Simulation summary

gas-phase dissociative ionization e⁻ + Si(CH2tBu)F3 → SiF3 + CH2tBu⁺ (rearranged) + 2 e⁻ by CCSD(T)//ωB97X-D3(BJ) (remark: not checked against measurements) → 0 K thermochemical threshold energy 10.86 eV
Ga–N bond cleavage in GaCl₂(H₂O)-NHGa(OH)₂(H₂O) (a cluster model of GaN) by HF in aqueous solution, 3 additional explicit H₂O, etchant at 1 mol L⁻¹, path starting with binding of the new group at the metal center by ωB97M-V/SMD//B3LYP-D4 (remark: this method missed its lab check; the metal has fewer neighbors than in many solids, so may react far more easily than its film; the metal may hold too few waters; ωB97M-V's barriers on metals are below measured ones; forms with a further bridge, which can be much lower, were left out) → Gibbs free energy barrier at 25 °C (largest rise from the reactants or any preceding minimum) 56.9 kJ mol⁻¹, log10 of the pseudo-first-order Eyring rate constant per bond in s⁻¹ at 25 °C and 1 mol/L etchant 2.8
Ir(acac)2* + H* → Ir(acac)* + Hacac* on Ir(211), Hacac: acetylacetone (enol), acac: acetylacetonate by harmonic transition-state theory on RPBE//rev-vdW-DF2 (remark: the saddle is only one stage's, and another may be higher; the barrier may be far too high, as the path may not begin at the reactant's lowest pose; DFT didn't follow the whole path) → log10 of the forward rate coefficient in s⁻¹ per surface site at 200 °C, for unit coverages of the reactants -3.9, log10 of the forward rate coefficient in s⁻¹ per surface site at 300 °C, for unit coverages of the reactants -0.9, log10 of the forward rate coefficient in s⁻¹ per surface site at 400 °C, for unit coverages of the reactants 1.2, log10 kb (s⁻¹ per site, unit coverages) at 300 °C -0.8
HZO (Pc), Mg-W pair (MgHf–WHf), polar orthorhombic phase, Hf and Zr in alternate (001) planes, charge +1, spin 1/2, about C1 symmetry, nucleus: W with 7 O at 1.77 to 2.27 Å, part of the defect, 3.77 Å from the atom with the most spin by DD-PBE0 on HSE06 geometries → atomic spin population (Voronoi partitioning) 0.000 electrons
α-quartz silica, S-Na pair (S_O–Naᵢ), charge 0, spin 1/2, about C1 symmetry, nucleus: Na with 5 O at 2.17 to 2.59 Å and 1 S at 2.69 Å, part of the defect, 2.85 Å from the atom with the most spin by r2SCAN on HSE06 geometries (remark: the isotropic part lacks core polarization) → isotropic part of the sodium-23 hyperfine tensor 5.05 MHz, anisotropic ²³Na hyperfine constant b (A∥ = a + 2b) 0.37 MHz
rhodium silicide (Pnma), unsupported 1.91-nm-thick nanosheet with (001) faces, made, slab of 24 atomic planes cleaved to leave Si 0.93 Å above the underlying Rh plane on each face, conduction along [010] at 300 K by RPBE on rescaled r2SCAN geometries (remark: not checked against measurements) → ballistic electrical conductance per unit transverse length 9.82 G₀/nm, ballistic conductance per unit area 0.393 ×10¹⁵ S/m², ratio of ballistic conductance per cross-sectional area to that of the bulk 1.08, conductivity ratio σ/σ_bulk assuming equal, constant relaxation times 1.01
Si(110), with one H on each top Si atom, ordered monolayer of the alkyne C20H38 (Si-H* + R-C≡CH → Si-CH=CHR*, R = octadecyl), 3.19 molecules per nm², 2 per cell by BEEF-vdW on rev-vdW-DF2 geometries (remark: this kind of calculation missed its lab check; such changes were mostly too negative) → work function change upon coating (vacuum level shift, no band bending) -0.74 eV
Pca2₁ HfO₂ with Y on 6.25% and Nb on 6.25% of the cation sites, (001) growth plane, -2% biaxial strain, disorder represented by a single quasi-random Hf₂₈Y₂Nb₂O₆₄ supercell by r2SCAN+rVV10 → mean polar displacement of the anions from their fluorite sites 0.300 Å
adsorbate-free Ta(110), N atom (in C6H18N3Ti; bonded to 2 C and Ti, and to Ta of the surface; one of 2 alike) of the adsorbed product of the step Ti(NMe2)4 → Ti(NMe2)3* + NMe2*, coverage 0.81 × 10¹⁴ cm⁻² by PBEsol ΔSCF on r2SCAN+rVV10 geometries (remark: its lab check passed, but had no case like this; the product may have lower forms) → EB(N 1s) (EF = 0, calibrated to one experimental line) 398.73 eV
bare θ-TaN(0001), ending in Ta, ordered monolayer of the carboxylic acid C7H6O2 (R-COOH → RCOO* + ½ H2, R = phenyl), 3.84 molecules per nm², 2 per cell by rev-vdW-DF2 (remark: not checked against measurements; the uncoated surface has a lower, rebuilt form; a carboxylate has bent over, and binds through its carbon too; a ring has leant over, and binds through its carbons) → reaction energy per molecule relative to the uncoated surface and gas-phase molecules (negative = favorable) -3.65 eV, reaction energy per unit area relative to the uncoated surface and gas-phase molecules (negative = favorable) -14.0 eV/nm²
Si–N bond-breaking reaction between H₂PO₄⁻ and a cluster mimicking silicon nitride (Si(NH₂)(OH)₂-NH₂) under aqueous conditions, 3 additional explicit water molecules, 1 M etchant, associative mechanism by LC-ωPBE-D3(BJ)/SMD//B3LYP-D4 (remark: this method missed its lab check) → relative Gibbs energy of the pre-reactive complex (25 °C, separated reactants as zero) 4.6 kJ mol⁻¹, free energy of the Si–O bond-forming transition state TS1 relative to the isolated reactants at 25 °C 25.1 kJ mol⁻¹, Gibbs free energy of the first intermediate (adduct) relative to the separated reactants at 25 °C 17.1 kJ mol⁻¹, Gibbs free energy of the second transition state (H transfer) relative to the separated reactants at 25 °C 21.2 kJ mol⁻¹, Gibbs free energy of the second intermediate (adduct) relative to the separated reactants at 25 °C -30.2 kJ mol⁻¹, relative Gibbs energy of TS3 (Si-N scission, 25 °C, separated reactants = 0) -16.1 kJ mol⁻¹
a-Ta₃N₅, reaction Ta-N + CH3OH → Ta-OCH3 + H-N of one molecule with one Ta-N bond, lowest among the bonds of this kind examined by r2SCAN on r2SCAN+rVV10 geometries (remark: barely checked against measurements; a learned potential made the glass; probably about 0.2 eV too low, to judge by coupled cluster on molecules; the search is unsure in glasses with a metal; the molecule may have easier ways to react; the attacked bond doesn't fully break) → ΔE‡ (relative to the separated gas molecule and glass) 1.65 eV
Mo(Ga) Σ3 (111)/[11̄0] symmetric tilt grain boundary, bcc Mo host with Ga at the boundary, one solute per 0.69 nm² of boundary area by PBEsol (remark: only its sign in r2SCAN was checked against measurements) → effect of solute on work of separation, per solute atom, Rice-Wang (positive = cohesion-enhancing, negative = embrittling), ground-state solute site on either fracture surface -0.83 eV
a free-standing (101) film of 6 cation layers cut from tetragonal (P42/nmc) ZrO2, indexed on a 3.6 × 3.6 × 5.2 Å cell, bare, doped with 2 Sm for Zr and 1 O vacancy per 45 Å² cell, dopants in the middle layers by PBEsol on r2SCAN+rVV10 geometries (remark: not checked against measurements; the doped film is only metastable) → Sm solution energy with bixbyite Sm₂O₃ as source and monoclinic ZrO₂ as sink -0.225 eV per Sm, vacuum-level step change abs(ΔE_vac(doped) − ΔE_vac(undoped)) 0.06 eV
Al(Me-amd)(CH₃)₂* on Ni(111), Me-amd: N,N'-dimethylacetamidinate by optB88-vdW//rev-vdW-DF2 (remark: the same calculation in rev-vdW-DF2 missed its lab check on binding energies) → G_ads (harmonic), 10 Pa, 300 °C 0.07 eV
α-Al₂O₃(0001), clean to start with, with oxygen replaced by 2 chlorine atoms at 2.9 per nm², recoil ejection of AlCl from the surface, kick along the outward normal to the group fragment of 1 Al and 1 Cl as a whole, which has 2 Al-O and 2 Al-Cl bonds to the surface and whose Al lies 1.64 Å below the highest atom, 1.37 nm² cell at 0 K, one trajectory after a recoil of 9.496 eV, the departing fragment being the kicked atoms with any ligands that hung on them, less any that have broken away by r2SCAN molecular dynamics (remark: may be off, as the trajectory didn't conserve energy well) → greatest force pulling the departing fragment back 4.69 eV/Å, rise of the departing fragment at the maximum attractive force 0.67 Å
hydroxylated bixbyite In₂O₃(111) with 3.4×10¹⁴ cm⁻² bridging OH groups, reaction O-H* + O-In(NMe2)2* → (O)2In(NMe2)* + HNMe2 (later ligand exchange; following O-H* + In(NMe2)3 → O-In(NMe2)2* + HNMe2; the grafted In is bonded to two O of the surface), surface supercell of 1.78 nm² by rev-vdW-DF2//r2SCAN+rVV10 (remark: r2SCAN+rVV10 missed its lab check on barriers; other bonds change too; the path ends above the lowest product, and the step's own rise may be far lower) → maximum uphill energy along the full pathway through desorption, from any state to any later one 1.93 eV
HfSSe/ZrS₂ van der Waals bilayer midway between AbC AcB and AbC BaC stacking, upper HfSSe layer with Se facing ZrS₂, S facing vacuum and Hf in between, stacking sequence read from the bottom up, capital letters denote anions, lattice-matched by strain by optB86b-vdW (remark: not checked against measurements) → potential step ΔV (upper minus lower vacuum) 46.1 mV
monoclinic ZrO2 (P21/c), Cl on O's site next to Ta on Zr's site, charge -1, spin 1/2, on the O site with 3 Zr at a mean 2.09 Å, about C1 symmetry, nucleus: O with 3 Zr at 2.04 to 2.15 Å, 3.44 Å from the atom with the most spin by HSE06 (remark: this charge is never the stable one) → a_iso(¹⁷O) -4.84 MHz, uniaxial hyperfine constant b of the oxygen-17 nucleus (A∥ = a + 2b) -1.91 MHz, atomic spin population (Voronoi partitioning) 0.023 electrons, s-orbital spin population in the atom's PAW sphere 0.001 electrons, Np↑ − Np↓ in the atom's PAW sphere 0.008 electrons
vanadium disilicide (P6₂22), unsupported 0.74-nm-thick nanosheet with (101̄1) faces, made, 16-layer slab, Si-terminated on both sides, outermost Si–Si interlayer spacing 0.60 Å before relaxation by PBEsol on rescaled r2SCAN geometries (remark: this method missed its lab check on elements' work functions) → work function 5.03 eV
the gas-phase dissociative ionization e⁻ + NbF5(NCMe) → NbF4(NCMe) + F⁺ + 2 e⁻, NCMe: acetonitrile by ωB97M-V//ωB97X-D3(BJ) (remark: not checked against measurements) → 0 K thermochemical threshold energy 22.67 eV
MoCl₅ on clean hexagonal La₂O₃(0001), molecular adsorption, coverage 0.83 nm⁻² by ωB97M-V//r2SCAN+rVV10 (remark: not checked against measurements) → Ead (negative values indicate attraction to the surface) -3.75 eV
ZrC (Fm-3m), Ir migration by the vacancy mechanism, on C's site, paired with a vacancy of C, rich limits set by the pure elements or spontaneous vacancies, ignoring other compounds by RPBE on r2SCAN geometries (remark: the same calculation in r2SCAN missed its lab check; diffusion in real samples may be far faster) → Q with thermal equilibrium vacancies (Zr-rich limit) 2.07 eV, Q with thermal equilibrium vacancies (C-rich limit) 2.95 eV
gaseous Ge(vinyl)4, name: tetravinylgermane by binary-encounter-Bethe (BEB) theory on G0W0 levels//ωB97X-D3(BJ) (remark: not checked against measurements) → total ionization cross section at an incident electron energy of 10 eV 0.0376 Å², total ionization cross section at an incident electron energy of 12 eV 1.49 Å², total ionization cross section at an incident electron energy of 15 eV 4.40 Å², total ionization cross section at an incident electron energy of 20 eV 9.96 Å², total ionization cross section at an incident electron energy of 30 eV 18.0 Å², total ionization cross section at an incident electron energy of 50 eV 23.9 Å²
B1 tantalum carbide, interstitial He (Heᵢ) diffusion, path: the lowest for long-range travel by PBEsol (remark: not checked against measurements) → energy barrier to migration with the cell volume changed hydrostatically by -1.5% 0.722 eV, energy barrier to migration with the cell volume changed hydrostatically by +1.5% 0.611 eV, activation energy for migration in the most favorable orientation, (001) biaxial strain of -2% 0.500 eV, activation energy for migration in the most favorable orientation, (001) biaxial strain of +2% 0.226 eV, migration energy at -1% strain under uniaxial stress along [100], most favorable orientation 0.536 eV, migration energy at +1% strain under uniaxial stress along [100], most favorable orientation 0.538 eV
excess nitrogen atom in a-W₃₆Si₁₄N₅₀, mean of the values at each cell's most stable position by r²SCAN (remark: a learned potential made the glass) → nitrogen–host closest-approach distance 1.72 Å, CN(N) 3.7
the reaction HfH(NH2)Cl2* → Hf(NH2)Cl2* + H* on Hf/N-terminated HfN(100) by rev-vdW-DF2 (remark: this method missed its lab check) → energy barrier for the surface reaction from the adsorbed initial state 1.52 eV
interstitial O in the subsurface of Si-terminated NbSi₂(101̄2), O coverage 9.8 atoms/nm² (10 per cell), most weakly bound atom at its most stable subsurface site within 2.15 Å of the surface, the rest staying adsorbed by rev-vdW-DF2 (remark: the layer reconstructs the surface, and other reconstructions may be lower; metastable, as a structure with another adatom moved lies lower) → maximal host-lattice displacement u_max produced jointly by all O atoms in the cell 1.44 Å, elastic energy stored in the cell's host lattice by all its oxygen atoms 5.34 eV
clean β-Ga₂O₃(010), reaction Ga* + Al(C2H5)3(g) → [1 Al in Ga's place]* + Ga(C2H5)3(g) at a top Ga atom (originally bonded to 3 O), cell area 1.37 nm² by r2SCAN+rVV10 (remark: not checked against measurements; the surface is metastable, as it has a lower form) → energy of reaction for the conversion -2.40 eV
silicon carbide (P6₃mc), substitutional Ga on the Si site at the Si-core 90° Shockley partial in the basal plane, 4H polytype, Burgers vector 1/3⟨1-100⟩, line along ⟨11-20⟩, glide plane (0001), core structure: glide set, with the single-period reconstruction, one defect per 12.3 Å of line by r²SCAN → distance between gallium and its closest atom in the bulk, charge -1 2.00 Å, Löwdin partial charge of Ga in the bulk for the -1 charge state 0.53 e
bare Rh(111), ordered monolayer of the phosphonic acid C10H6F17O3P (R-PO(OH)2 → RPO3* + H2, R = 1H,1H,2H,2H-perfluorodecyl), 2.3 molecules per nm², 1 per cell by r2SCAN+rVV10 on rev-vdW-DF2 geometries (remark: this kind of calculation missed its lab check; such changes were mostly too negative) → work function difference (coated minus uncoated) 0.54 eV
the aqueous oxidation of the Si-Ge bond of SiF3-Ge(SiH3)3 (a cluster model of SiGe) by HO2⁻, 3 further explicit waters, etchant at 1 mol/L, multistep oxidation by PBE0-D3(BJ)/SMD//B3LYP-D4 (remark: this method missed its lab check; ωB97M-V's barriers for Ge and SiGe are far above those from measured etch rates) → Gibbs free energy barrier at 25 °C (largest rise from the reactants or any preceding minimum) 23.8 kJ mol⁻¹, log10 of the pseudo-first-order Eyring rate constant per bond in s⁻¹ at 25 °C and 1 mol/L etchant 8.6